Relaxed structures from a DFT study of gaseous ScCl2(NMe2); name: dichloro(dimethylamido)scandium

They can include metastable forms and fragments. An ion may have rearranged or come apart. Learned potentials proposed many of the starting structures.

The cation of ScCl2(NMe2) (2 C, 2 Cl, 6 H, 1 N and 1 Sc atoms, charge +1, doublet), relaxed in ωB97X-D3(BJ):
12
pbc="F F F"
Sc 0.622 2.045 -0.006
Cl 2.364 2.245 -1.376
Cl 0.596 2.736 2.11
C 0.123 -0.888 -1.18
N -0.154 0.012 -0.089
C -0.894 -0.56 1.008
H 0.517 -1.836 -0.794
H -0.821 -1.123 -1.693
H 0.824 -0.448 -1.888
H -1.313 0.215 1.649
H -1.672 -1.24 0.647
H -0.192 -1.156 1.612

The anion of ScCl2(NMe2) (2 C, 2 Cl, 6 H, 1 N and 1 Sc atoms, charge -1, doublet), relaxed in ωB97X-D3(BJ):
12
pbc="F F F"
Sc 1.145 1.615 0.335
Cl 2.77 2.148 -1.375
Cl 0.727 2.792 2.406
C 0.039 -0.832 -1.201
N -0.017 -0.026 -0.01
C -0.998 -0.523 0.919
H 0.305 -1.885 -0.987
H -0.929 -0.857 -1.74
H 0.79 -0.44 -1.896
H -1.027 0.101 1.818
H -2.019 -0.533 0.49
H -0.785 -1.56 1.243

The neutral form of ScCl(NMe2) (2 C, 1 Cl, 6 H, 1 N and 1 Sc atoms, doublet), relaxed in ωB97X-D3(BJ):
11
pbc="F F F"
Sc -1.173 0.21 1.745
Cl -3.261 -0.671 2.187
C 1.1 0.702 0.372
N -0.141 -0.004 0.118
C -0.201 -0.615 -1.189
H 1.979 0.043 0.334
H 1.264 1.537 -0.323
H 1.098 1.147 1.389
H -1.156 -1.13 -1.312
H -0.111 0.132 -1.99
H 0.603 -1.351 -1.33

The cation of ScCl(NMe2) (2 C, 1 Cl, 6 H, 1 N and 1 Sc atoms, charge +1, singlet), relaxed in ωB97X-D3(BJ):
11
pbc="F F F"
Sc -1.048 0.252 1.762
Cl -3.054 -0.714 1.832
C 1.119 0.711 0.385
N -0.14 0.007 0.163
C -0.287 -0.628 -1.141
H 1.981 0.039 0.333
H 1.257 1.541 -0.314
H 1.149 1.165 1.405
H -1.256 -1.121 -1.196
H -0.221 0.12 -1.937
H 0.501 -1.372 -1.292

The anion of ScCl(NMe2) (2 C, 1 Cl, 6 H, 1 N and 1 Sc atoms, charge -1, singlet), relaxed in ωB97X-D3(BJ):
11
pbc="F F F"
Sc -1.585 -0.13 1.608
Cl -3.482 -1.428 0.966
C 1.09 0.861 0.534
N -0.089 0.074 0.279
C -0.057 -0.53 -1.027
H 2.015 0.257 0.489
H 1.208 1.686 -0.193
H 1.046 1.313 1.532
H -0.962 -1.122 -1.198
H 0.004 0.223 -1.835
H 0.81 -1.205 -1.155
